| Compound | Space group | Theory | Remark | Highest zone-center phonon [cm-1] |
|---|---|---|---|---|
| titanium platinum germanide (TiPtGe) | P-62m, no. 189 | PET-MAD-S 1.6 (machine-learned potential) | without LO-TO splitting | 277 |